Within r2SCAN with semicore states, an O atom (bonded to 1 Ga and 3 Zn at 1.83 to 2.34 Å) in amorphous Ga-Zn oxide (Ga:Zn = 1:5) (defect-free, quenched sample 4) (remark: such values missed their lab check; a learned potential made the glass) is found to have a NQCC C_Q for ¹⁷O of 3.43 MHz.
Within LAK on r2SCAN geometries, an O atom (bonded to 1 In, 1 Ga and 2 Zn; to 1 In, 1 Ga and 1 Zn without the defect; 3.69 Å from the defect) at interstitial H (charge +1; as a hydroxyl; nearest metals Ga at 2.4 Å, Ga at 2.6 Å, In at 2.8 Å, In at 3.1 Å and Zn at 3.3 Å) in low-density non-crystalline InGaZnO4 (mass density 5.24 g/cm³) (remark: such values missed their lab check; a learned potential made the glass; includes a lasting rearrangement of the glass) is found to have a NQCC C_Q for ¹⁷O of 2.95 MHz.
The (Sn_Ga–F_i) defect complex in wurtzite gallium mononitride (charge +1, spin 1/2, about C1 symmetry) was studied in DD-PBE0 on HSE06 geometries, where its total spin population on the F atoms equals 0.06 electrons, its total spin population on the Ga atoms equals -0.01 electrons, its total spin population on the N atoms equals 0.94 electrons and its total spin population on the Sn atoms equals 0.00 electrons.
Within r2SCAN-D4/SMD//B3LYP-D4, NH3-mediated Ge–Si bond hydrolysis in GeH2(SiH3)–SiH3 (SiGe cluster model) in water (3 further explicit waters, etchant at 1 mol/L, direct path with no adduct) (remark: this method missed its lab check; the change with temperature is unreliable; ωB97M-V's barriers for Ge and SiGe are far above those from measured etch rates) is found to have a log10 of the Eyring rate constant per bond (s⁻¹) at 80 °C and 1 M etchant of -11.0.
A Si atom (in SiH3; bonded to 3 H, and to As of the surface) of the adsorbed product of the step SiH3(NiPr2) → SiH3* + NiPr2* on clean GaAs(110) surface (coverage 0.74 per nm²) was studied in r2SCAN ΔSCF on r2SCAN+rVV10 geometries (remark: not checked against measurements; the product may have lower forms), where its Si 2p3/2 core-level shift with respect to gaseous SiH3(NiPr2) (its Si bound to 3 H and N) equals -0.96 eV, its initial-state part of the Si 2p3/2 binding-energy shift relative to Si bonded to 3 H and N in gas-phase SiH3(NiPr2) equals 1.29 eV and its final-state part of the Si 2p3/2 binding-energy shift vs. Si bonded to 3 H and N in gas-phase SiH3(NiPr2) equals -2.25 eV.
MgZnO2 in space group Pmc2₁ doped to 1.3×10²¹ cm⁻³ with Sn on the Zn sublattice (6.25% of sites) (ordered alloy, periodic array of neutral dopants, at the undoped r2SCAN lattice, no spin-orbit coupling) was studied in TASK on r2SCAN geometries (remark: not checked against measurements), where its change in VBM energy due to doping, with the host atom cores as reference equals -0.023 eV, its band-unfolding weight of the VBM state equals 87 % and its Sn-projected weight of the valence-band edge equals 0.0 %.
lone hafnium atom on a free-standing one-layer 1H-MoSe2 membrane with a small pore of two neighbouring missing Se columns was studied in HSE06+rVV10 on r2SCAN+rVV10 geometries (remark: not checked against measurements; leaving the opening costs more; at its deepest site the atom has taken the place of one Mo, which it pushed off), where its activation energy for penetration of the sheet from its lowest-energy site equals 1.71 eV.
Within HSE06 on r2SCAN geometries, an O atom (neighbours Ga at 1.85 Å (which has 4 O), Ga at 1.88 Å (5 O), In at 2.21 Å (5 O); 3.9 Å from the defect) at an O vacancy (charge +2; the missing O was bonded to 2 In and 1 Ga; nearest metals In at 2.1 Å, In at 2.7 Å, Ga at 3.0 Å, Ga at 3.0 Å and Ga at 3.2 Å) in In-Ga-O in the amorphous phase (In:Ga at. ratio 1:1) (remark: such values missed their lab check; a learned potential made the glass; includes a lasting rearrangement of the glass) is found to have a NQCC C_Q for ¹⁷O of -4.01 MHz and an asymmetry η_Q of the quadrupole coupling tensor of 0.73.
The recoil ejection of SiH from the surface of bare buckled-dimer Si(100)-p(2×2) + H (6.8 nm⁻²) (kick along the outward normal to the group SiH as a whole, which has 3 Si-Si bonds to the surface and whose Si lies 1.40 Å below the highest atom, 1.18 nm² cell at 0 K) was studied in DFT-r2SCAN, where its mean silicon-silicon bond length to the surface before the kick equals 2.38 Å, its r(Si–H) within the group, before the kick equals 1.49 Å and its pre-recoil total Bader charge of the fragment equals -0.01 e.
A Fe_Ti center in anatase titanium(IV) oxide in I41/amd, no. 141 (net spin 5 μB at charge -1 and 4 μB at charge -2) was studied in DD-r2SCAN, where its (−/2−) double acceptor level above the valence band equals 3.92 eV and its (−/2−) double acceptor level below the conduction band equals 0.05 eV.
Within RPBE ΔSCF on r2SCAN+rVV10 geometries, a C atom (in C2H5; bonded to 2 H and C, and to Rh of the surface; one of 2 alike) of the adsorbed product of the step ZnEt* → Zn* + Et* (earlier: ZnEt2 dissociates at its bond to Et) on clean Rh(111) (coverage 1.01 per nm²) (remark: not checked against measurements; the product may have lower forms) is found to have a C 1s CLS (reference: C bonded to 3 H and C in gas-phase Et2Zn, work function φ of the adsorbate-free surface added) of -2.29 eV.
The band of the rock of CH3 bonded to N (mixed with the antisymmetric N-C stretch of CH3 bonded to N; the 3rd highest in wavenumber of 3 such; 6 modes per cell) at the reacting site after the step O-H* + Hf(NMe2)4 → O-Hf(NMe2)3* + HNMe2 on MgO(111) with a bridging OH density of 13.1 nm⁻² (0.9 nm² cell) was studied in DFT-PBEsol (remark: not checked against measurements; the product may have lower forms; rough, from few k-points), where its in-plane infrared intensity I_x + I_y per cell equals 9.2 km/mol.
Within r2SCAN on HSE06 geometries, the (F_O–W_Hf) defect complex in ordered Hf0.5Zr0.5O2 in Pc, no. 7 (polar orthorhombic phase, Hf and Zr in alternate (001) planes, charge 0, spin 3/2, on the O site with 2 Hf and 1 Zr at a mean 2.11 Å, about C1 symmetry, nucleus: O with 1 Hf at 2.04 Å and 2 Zr at 2.04 to 2.15 Å, 2.8 Å from the atom with the most spin) (remark: in a test radical the isotropic part was over 25% off the all-electron value) is found to have an isotropic ¹⁷O hyperfine constant A_iso of -10.8 MHz and an anisotropic ¹⁷O hyperfine coupling constant b (A∥ = a + 2b) of -1.11 MHz.
Within DFT-r2SCAN, a Ta_Si center in β-trisilicon tetranitride is found to have a nearest-neighbour Ta–N distance, charge state +1 of 1.92 Å, an off-center displacement of Ta (charge state +1) of 0.13 Å, a nearest-neighbour Ta–N distance, charge state 0 of 1.95 Å, an off-center displacement of Ta (charge state 0) of 0.25 Å, a nearest-neighbour Ta–N distance, charge state -3 of 1.81 Å and an off-center displacement of Ta (charge state -3) of 0.80 Å.
Within transition-state theory on HSE06-D3(BJ)//r2SCAN+rVV10 with a ωB97M-V cluster correction, the reaction NH3(g) → NH2* + H* (dissociative adsorption; NH2 goes to the Ge atom and H to the Sn atom) at the two atoms of one dimer (bare Ge and bare Sn) on otherwise H-covered Ge(001) with a (2×1) reconstruction (2.56 nm² cell) (remark: r2SCAN+rVV10 missed its lab check on barriers) is found to have a log₁₀ of the rate of crossing the barrier from the gas, per free site, in s⁻¹, at p = 1 Torr and T = 300 °C of -2.6, a log₁₀ of the rate of crossing the barrier from the gas, per free site, in s⁻¹, at p = 1 Torr and T = 400 °C of -1.8, a log₁₀ of the rate of crossing the barrier from the gas, per free site, in s⁻¹, at p = 1 Torr and T = 500 °C of -1.3, a log10[k(300 °C)/s⁻¹], starting from the adsorbed state of -2.1, a log10[k(400 °C)/s⁻¹], starting from the adsorbed state of 0.0 and a log10[k(500 °C)/s⁻¹], starting from the adsorbed state of 1.6.
Within r2SCAN-D4/SMD//B3LYP-D4, Si–H bond scission by HF(aq) in the SiH(SiH3)2–H cluster model of Si (2 further explicit waters, etchant at 1 mol/L, associative path) (remark: this method missed its lab check) is found to have a relative Gibbs energy of the pre-reactive complex (25 °C, separated reactants as zero) of 28.3 kJ/mol, a Gibbs activation energy ΔG‡ of TS1 measured from the separate reactants (2 H transfers with formation of the Si-F bond, 25 °C) of 110.8 kJ/mol, a ΔG(INT) vs. separated reactants (adduct, 25 °C) of 105.0 kJ/mol and a G_rel of the product complex (25 °C, reference: infinitely separated reactants) of -28.7 kJ/mol.